Calculated properties

chlorination of AlH$_3$* to AlH$_3$Cl* by adsorbed scandocene chloride leaving Cp2Sc* on the Al/Sc-terminated (111) face of Al$_3$Sc by rev-vdW-DF2 (remark: this method missed its lab check; a lower path, on which other bonds change too, may exist; only an estimate, as no saddle converged) -> E$_{act}$ vs. separately adsorbed reactants 0.72 eV
the aqueous cleavage of the Si-N bond of Si(OSiH3)(NH2)2-NHSiH3 (a cluster model of silicon oxynitride) by HF with H3O⁺, 3 further explicit waters, etchant at 1 mol/L, its parts already together, associative path by PBE0-D3(BJ)/SMD//B3LYP-D4 (remark: this method missed its lab check; the change with temperature is unreliable; probably overstates the barrier, as another protonated group would leave first; ωB97M-V's Si-N barriers are far below those from measured etch rates) -> log₁₀(k$_{TST}$/s⁻¹) per bond (80 °C, [preassociated etchant] = 1 M) 9.2
gas-phase dissociative electron attachment e⁻ + CH2OMe → OCH3⁻ + CH2, parent molecule: methoxymethyl radical by ωB97M-V//ωB97X-D3(BJ) (remark: not checked against measurements) -> 0 K thermochemical limit for the reaction 2.69 eV
O vacancy near the amorphous Hf$_{0.5}$Zr$_{0.5}$O$_2$/amorphous SiO$_2$ interface, interface 1, depth 3.1 Å into a-SiO$_2$, 2 silicon neighbors by r2SCAN (remark: one site in one model; a metastable level in HSE06; a nearby site is lower; a lower state of another sort isn't counted; not converged with the cell's size; the same calculation in HSE06 missed its lab check) -> (+2/+1) charge transition level above the VBM of amorphous Hf$_{0.5}$Zr$_{0.5}$O$_2$ 2.64 eV
gas-phase dissociative ionization e⁻ + Pt(PMe3) → Pt⁺ + PMe3 + 2 e⁻ by r²SCAN-D4//ωB97X-D3(BJ) (remark: not checked against measurements; includes a large, rough spin-orbit shift) -> 0 K thermochemical limit for the reaction 12.70 eV
VSi$_2$ (vanadium disilicide) (space group P6$_2$22, No. 180), Al-on-Si substitution (Al$_{\mathrm{Si}}$) by PBEsol + defect scattering theory (remark: not checked against measurements; only the initial slope, as a whole at.% may add far less) -> average residual resistivity per at.% over crystal directions, dilute limit 8.01 μΩ cm per at.%
atomic F adlayer on Si-terminated C49-TiSi$_2$(021) (a < c < b), 1.36 nm² of surface per periodic cell by rev-vdW-DF2 (remark: not checked against measurements; the surface itself rearranges; lies above a mixture of thinner and denser layers in rev-vdW-DF2; may be far too high, as forms that rebuild the surface were set aside) -> ΔE$_f$ per adsorbate at 14.7 nm^-2 vs. F$_2$(g), mean -3.93 eV
1T-hafnium disulphide, interstitial Ta (Ta$_{\mathrm{i}}$), chemical potentials referenced to the elemental phases by rev-vdW-DF2 with HSE06 band edges (remark: a lower state may be missing; not checked against measurements) -> defect formation energy E^f for a mid-gap Fermi level -0.61 eV, favored charge state for the Fermi level at the gap center 3 e
gas-phase dissociative ionization e⁻ + Ru(EtCp)2 → Ru(EtCp)⁺ + EtCp + 2 e⁻ by r²SCAN-D4//ωB97X-D3(BJ) (remark: not checked against measurements) -> 0 K thermochemical limit for the reaction 11.32 eV
titanium at a Σ = 27 (115)[1$\bar{1}$0] symmetrical tilt boundary in an fcc copper bicrystal, solute on the Cu site 2.0 Å away from the interface plane, boundary area of 1.00 nm² per solute atom by r2SCAN (remark: this method missed its lab check) -> solute segregation energy, referenced to a substitutional site in bulk Cu (negative values favour segregation) -0.08 eV
gaseous SnMe(NMe2)3⁺, doublet, cation of: tris(dimethylamido)(methyl)tin by ωB97X-D3(BJ) -> largest ∠N–Sn–N 110 deg
interstitial molecular O$_2$ in amorphous indium zinc oxide (In:Zn = 2:1), at a site beside a void where it rests at charge 0 as a triplet O2 molecule, with O bonded to Zn at 2.20 Å, and O bonded to Zn at 2.22 Å by HSE06 (relaxed in HSE06) (remark: a learned potential made the glass; not checked against measurements, and a related check on crystals missed; one site in one model; includes a lasting rearrangement of the glass) -> (0/1-) thermodynamic transition level below the conduction band edge 0.87 eV, (1-/2-) thermodynamic transition level below the conduction band edge 0.65 eV
Ni$_2$Si (dinickel silicide) (space group Pnma, No. 62), Cl-on-Si substitution (ClSi) by RPBE (remark: not checked against measurements) -> ΔE$_f$ relative to the most stable Cl site (Ni-rich limit set by E$_f$ = 0 for a native defect) 0.00 eV, ΔE$_f$ relative to the most stable Cl site (Si-rich limit set by E$_f$ = 0 for a native defect) 0.67 eV, relative formation energy of Cl (most stable site = 0) at chemical potentials midway between the two limits 0.00 eV
180° DW on (10$\bar{1}$0) in wurtzite-type GaP, m-plane IDB*, +3% basal-plane biaxial strain by r²SCAN+rVV10 (remark: this method missed its lab check) -> wall-normal expansion 9 pm
the gas-phase reaction SiMe(NMe2)3 + H2O → Si(NMe2)3(OH) + CH4 by r²SCAN-D4//PBE0-D3(BJ) -> heat of reaction at 298 K (ΔH, negative if exothermic) -119.9 kJ/mol
gas-phase dissociative ionization e⁻ + IrCp(PF3) → Ir(PF3)⁺ + Cp + 2 e⁻ by PBE0-D3(BJ)//ωB97X-D3(BJ) (remark: not checked against measurements; a ground state's spin is unsure) -> 0 K thermochemical limit for the reaction 11.52 eV
Pt_6 cluster on TiN(111) with NH at 100% of the next-layer N sites, minimum-energy surface-parallel geometry by r²SCAN+rVV10 (remark: a lower flat form between the capping groups may have been missed; an idealized termination) -> shortest Pt-Pt distance in the cluster 2.46 angstrom, distance to the nearest surface H atom 1.97 angstrom, sum of the Bader charges of the cluster atoms -0.85 e, net spin magnetisation of the cluster by Hirshfeld partitioning 0.0 μB, cluster adhesion energy referenced to the unrelaxed gas-phase cluster in its supported shape (positive means bound) 3.41 eV
outward diffusion of C at the Al-terminated RuAl(100) surface, 1.4 C atoms/nm², from its most stable site up to 2.15 Å deep to that on the surface by rev-vdW-DF2 + harmonic transition-state theory (remark: not checked against measurements) -> lg(k/s⁻¹) at 200 °C 2.2, lg(k/s⁻¹) at 300 °C 4.1, lg(k/s⁻¹) at 400 °C 5.5
amorphous HfO$_2$ with 6.7×10¹⁴ OH/cm², reaction [C2H5O]* + HfI4 → I* + [C2H5O]HfI3 at a full inhibitor layer of ethanol (bound by EtOH + OH* → C2H5O* + H2O; 5.9 per nm²), less one molecule per cell,, cell footprint 1.19 nm² by rev-vdW-DF2//r²SCAN+rVV10 (remark: not checked against measurements; a lower path may exist; from a constrained structure, not a true saddle; one patch of a glass that a learned potential made; the top may be a constrained point on the way into the layer) -> apparent activation energy relative to the separated reactants 0.12 eV
non-crystalline In-Zn oxide of metal composition In:Zn = 1:3, Zn atom (bonded to 4 O at 1.96 to 2.03 Å) (the lower in coupling of 2 such), quenched sample no. 4, free of defects by r2SCAN (remark: such values missed their lab check; a learned potential made the glass) -> ⁶⁷Zn C_Q 9.2 MHz, asymmetry parameter of the nuclear quadrupole interaction 0.61
neutral Cl atom interacting with a neutral Ni atom in vacuum, head-on impact, CM-frame energies, lowest electronic state obtained by scalar-relativistic PBE0 (remark: not checked against measurements) -> r$_{min}$ at 1000 eV 0.4839 angstrom, r$_{min}$ at 3000 eV 0.3244 angstrom
Hf2P (space group Pnnm) by rev-vdW-DF2 (remark: not checked against measurements) -> E$_f$ (from solid Hf and black phosphorus) -1.0 eV per atom
CaZnSi (space group P63/mmc), r2SCAN structure by r²SCAN + Boltzmann transport with a constant mean free path (remark: this method missed its lab check; the mean Hall coefficient's sign depends on the scattering that is assumed) -> ordinary R$_H$ (B ∥ a, B → 0, 295 K) -64.8 ×10⁻¹⁰ m³/C, ordinary weak-field Hall coefficient at 295 K with the field along the c axis (negative for electron-like carriers) 42.2 ×10⁻¹⁰ m³/C, directionally averaged low-field Hall coefficient R$_0$ at T = 295 K -29.1 ×10⁻¹⁰ m³/C
one Sr atom on free-standing pristine monolayer 1T-PtSe2, where it lands, in a periodic sheet of 48 atoms by HSE06+rVV10 on r²SCAN+rVV10 geometries -> HOMO level, with the atom-side vacuum level as zero -4.18 eV, bottom empty electronic level, measured from the vacuum level on the side where the atom sits -3.25 eV
amorphous In-Zn oxide (In:Zn = 1:2), O atom (bonded to 2 In and 2 Zn at 1.96 to 2.20 Å), defect-free, quenched sample 2 by LAK on r²SCAN geometries (remark: such values missed their lab check; a learned potential made the glass) -> ¹⁷O quadrupolar coupling constant C_Q 1.69 MHz
gaseous RuCpCl, name: chloro(cyclopentadienyl)ruthenium by ωB97M-V without VV10//ωB97X-D3(BJ) -> dipole moment 4.46 D
a bilayer of α-In2Se3-type Ga2S3 (fourfold side down) in AbBcA CbBaC stacking, sites lettered from the bottom, anions in capitals by optB86b-vdW (remark: not checked against measurements) -> calculated VBM–CBM gap 0.3 eV
one O2 molecule on free-standing monolayer h-BN with a six-atom hole (one ring) whose 6 rim atoms each carry one H by transition-state theory on r²SCAN+rVV10 (remark: not checked against measurements; the molecule can also react with the sheet; rough, by a factor of ten or more; no tunnelling) -> log₁₀ of the per-pore translocation rate in s⁻¹ from gas at 25 °C and 1 bar -12.9, log10(prefactor/s⁻¹) for single-pore barrier crossing from the gas (p = 1 bar, T = 25 °C) 4.5, log₁₀ of the per-pore translocation rate in s⁻¹ from gas at 400 °C and 1 bar -2.7, log10(prefactor/s⁻¹) for single-pore barrier crossing from the gas (p = 1 bar, T = 400 °C) 5.0
amorphous In-Ga-Zn oxide (In:Ga:Zn = 1:1:4), O atom (of a hydroxyl; neighbours Zn at 1.96 Å (which has 4 O), Zn at 1.99 Å (5 O), In at 2.21 Å (4 O); H at 0.979 Å; 0.98 Å from the defect) at interstitial H (charge -1; as a hydroxyl; nearest metals Zn at 2.4 Å, Zn at 2.6 Å, Zn at 2.6 Å, Ga at 2.7 Å and In at 2.7 Å) by r2SCAN (remark: such values missed their lab check; a learned potential made the glass; the structure isn't a minimum in HSE06; it may ionize in a larger cell; metals trap two of the electrons, and in HSE06 such forms are almost never as stable as charge +1) -> ¹⁷O quadrupolar coupling constant C_Q -4.92 MHz, asymmetry parameter of the nuclear quadrupole interaction 0.11
amorphous hydrogenated silicon carbide (a-SiC:H) containing 42 at.% hydrogen (Si$_{40}$C$_{44}$H$_{60}$ model), reaction Si-H + HCl → Si-Cl + H2 of one molecule with one Si-H bond, for a single site chosen for its low-energy transition state, bond length 1.49 Å, the Si under attack bound to 1 H and 3 C and the departing H to 1 Si by r²SCAN on r²SCAN+rVV10 geometries (remark: the same calculation in r2SCAN+rVV10 missed its lab check on reaction energies; the glass is a bond-switching model) -> reaction energy (relative to the gas-phase molecule and pristine glass, by-product in the gas phase, negative if exothermic) -0.68 eV
O dangling bond backed by one Si near the amorphous SiO$_2$/monolayer MoS$_2$ interface, at a depth of 0.5 Å in amorphous SiO$_2$ from interface 1 by TASK (remark: one site in one model; shallow levels aren't counted; includes a wider rearrangement of the stack) -> stable charge q (E$_F$ at the ML MoS$_2$ VBM) 1 e, net charge of the most stable defect state when the Fermi level is aligned with the CBM of the MoS$_2$ monolayer -1 e
the aqueous oxidation of the Si-Si bond of SiH(GeH3)2-SiH3 (a cluster model of SiGe) by HO2⁻, 3 further explicit waters, etchant at 1 mol/L, multistep oxidation by LC-ωPBE-D3(BJ)/SMD//B3LYP-D4 (remark: this method missed its lab check) -> Gibbs energy of activation at 25 °C taken as the largest increase from the reactants or any preceding minimum 83.3 kJ/mol, decadic logarithm of the Eyring–Polanyi rate per bond in s⁻¹ at 25 °C with etchant at 1 mol dm⁻³ -1.8